Simulation summary

first transition state (TS1) for HF$_{2}$⁻ attack on AlF$_{2}$(H$_{2}$O)-NHAl(OH)$_{2}$(H$_{2}$O) (a cluster representing AlN) leading to Al–N bond rupture in water, 3 further explicit waters, etchant at 1 mol/L, a path on which the metal first binds the new group; at this point: Al-F forms
functional: B3LYP-D4/C-PCM
Al-N distance (bond to the leaving group): 1.888 Å
magnitude of the imaginary frequency: 112 cm-1
Al-F distance (forming bond): 2.645 Å
angle between the forming bond and the bond to the leaving group: 77 degrees

reactant complex of the gas-phase ligand exchange Hf(N(CH3)2)4 + Al(CH3)3 → Hf(N(CH3)2)3(CH3) + Al(N(CH3)2)(CH3)2, singlet state
functional: ωB97X-D3(BJ)
Al-N distance (bond that the reaction forms): 1.92 Å
Al-N Mayer bond order (bond that the reaction forms): 0.56